compound & space group & case & theory & remark & defect formation enthalpy ΔH$_{f}$ [eV] \\
\hline
Ti4Pd4Zn & I4/mmm & neutral Ti vacancy, 27-atom cell, from the pure elements & PBEsol & - & 2.09 \\
Y$_{4}$Cu$_{2}$ZnGa & #166 & neutral gallium on the yttrium site (Ga$_\text{Y}$) (next to 4 Cu, 1 Ga and 3 Zn), 32-atom host supercell, chemical potentials taken from the elemental phases & LDA & doubtful: it includes the strain energy of another functional's geometry & 0.90 \\
Ba₂MgUO₆ & Fm3̄m, #225 & neutral hydrogen interstitial defect (Hᵢ), 40-atom supercell, referenced to the pure elements & PET-OMat-S+D3(BJ) (machine-learned potential) & - & 0.31 \\
ordered Ge$_{0.2}$Si$_{0.8}$ & #119 & neutral silicon vacancy (V$_\text{Si}$) (site 2 of 5), 50-site supercell, μ_Si at the Si-rich limit & r2SCAN & - & 4.05 \\
Hf$_{4}$SnSe$_{10}$ & #12 & neutral selenium vacancy (V$_\text{Se}$) (site 3 of 5), 30-atom host supercell, chemical potentials taken from the elemental phases & PET-OMat-S+D3(BJ) (machine-learned potential) & - & 2.91 \\
CdHg5STe5 & Cm & neutral Hg vacancy (site 4 of 5), 36-atom cell, from the pure elements & HSE06 & doubtful: it includes the strain energy of another functional's geometry & 2.21 \\
RbFeGaF6 & P312 & neutral Rb interstitial, 27-atom cell, from the pure elements & BLYP & doubtful: it includes the strain energy of another functional's geometry & -0.25 \\
Ti$_{5}$Si$_{3}$N & #193 & neutral titanium vacancy (V$_\text{Ti}$) (17-fold site), 36-atom host supercell, chemical potentials taken from the elemental phases & r2SCAN+D3(BJ)-ATM & - & 4.64 \\
ordered In$_{0.1}$Al$_{0.9}$Sb & #1 & neutral indium on the aluminum site (In$_\text{Al}$) (site 4 of 9), 40-atom host supercell, chemical potentials taken from the elemental phases & r2SCAN & - & 0.11 \\
Ru$_{5}$Ir & #189 & neutral ruthenium vacancy (V$_\text{Ru}$) (next to 2 Ir and 10 Ru), 36-site supercell, μ_Ir at the Ir-rich limit & PET-MAD-S 1.6 (machine-learned potential) & - & 2.09 \\
Ta2VRu5 & Pbam & neutral Ta-on-V antisite, 32-atom cell, from the pure elements & BEEF-vdW & doubtful: it includes the strain energy of another functional's geometry & 0.11 \\
zinc-blende SnC & F-43m & neutral Sn vacancy, 32-atom cell, C-rich & PBEsol & doubtful & 8.10 \\
Hf3TiVN5 & R3m & neutral V vacancy, 40-atom cell, from the pure elements & SG4 & doubtful: it includes the strain energy of another functional's geometry & 1.86 \\
NbMo$_{2}$Si$_{6}$ & #21 & neutral niobium on the molybdenum site (Nb$_\text{Mo}$), 36-atom host supercell, chemical potentials taken from the elemental phases & AM05 & doubtful: it includes the strain energy of another functional's geometry & -0.31 \\
IrRh$_{3}$ & #47 & neutral iridium on the rhodium site (Ir$_\text{Rh}$) (next to 2 Ir and 10 Rh), 32-site supercell, μ_Ir at the Ir-rich limit & r2SCAN+D3(BJ)-ATM & - & -0.02 \\
Hf4GeC2Bi & P-6m2 & neutral N interstitial, 32-atom cell, from the pure elements & PET-OMat-S (machine-learned potential) & - & -0.32 \\
MgY4AuZn2 & R-3m & neutral Mg vacancy, 32-atom cell, from the pure elements & r2SCAN & - & 1.17 \\
NbPt & #123 & neutral hydrogen interstitial defect (H$_\text{i}$), 32-site supercell, μ_Nb at the Nb-rich limit & HSE06 & doubtful: it includes the strain energy of another functional's geometry & 0.06 \\
discandium carbide & #166 & neutral scandium self-interstitial (Sc$_\text{i}$), 36-site supercell, μ_Sc at the Sc-rich limit & HSE06 & doubtful: it includes the strain energy of another functional's geometry & 4.36 \\
Mg$_{2}$LaSi$_{2}$ & #123 & neutral silicon vacancy (V$_\text{Si}$), 40-atom host supercell, chemical potentials taken from the elemental phases & HSE06 & doubtful: it includes the strain energy of another functional's geometry & 1.29 \\
Na$_{2}$BiInSe$_{4}$ & #10 & neutral bismuth on the sodium site (Bi$_\text{Na}$) (site 1 of 2), 32-atom host supercell, chemical potentials taken from the elemental phases & PBEsol & - & 2.13 \\
AgCuS & Cmcm & neutral Ag vacancy, 24-atom cell, from the pure elements & HSE06 & doubtful: it includes the strain energy of another functional's geometry & 0.41 \\
TiWCoPt & #47 & neutral titanium vacancy (V$_\text{Ti}$), 32-atom host supercell, chemical potentials taken from the elemental phases & HSE06 & doubtful: it includes the strain energy of another functional's geometry & 3.81 \\
SrAg2SnS3Se & P1 & neutral S interstitial, 32-atom cell, from the pure elements & r2SCAN & - & 0.96 \\